Calculated properties

Task: estimate the r2SCAN0 result for CsNO$_3$ in No. 59 (+1% (100) biaxial strain).
Answer: theoretical band gap 6.34 eV